[HSE06] c-boron nitride, carbon incorporated on the nitrogen sublattice next to a nitrogen vacancy (remark: C_N–v_N can rearrange into a lower defect): double donor level (+2/+1) above Ev = 1.17 eV, double donor level (+2/+1) below Ec = 4.63 eV, donor level (+1/0) above Ev = 1.41 eV, donor level (+1/0) below Ec = 4.38 eV, acceptor level (0/−1) above Ev = 5.30 eV, acceptor level (0/−1) below Ec = 0.49 eV